According to r²SCAN, titanium cobalt germanide (Ti<sub>2</sub>CoGe) (Pmc2<sub>1</sub>, No. 26) has a formation energy of -0.48 eV/atom.